Computed values

rev-vdW-DF2 predicts that Ru(Me-amd) adsorbed on Ru(10-15) (Me-amd: N,N'-dimethylacetamidinate) has a shortest bond from adsorbate Ru to surface Ru of 2.45 Å, a shortest bond from adsorbate N to surface Ru of 2.10 Å, a longest C-N bond length within the adsorbate of 1.48 Å, a C-C bond length within the adsorbate of 1.50 Å and a Ru-N bond length within the adsorbate of 2.14 Å.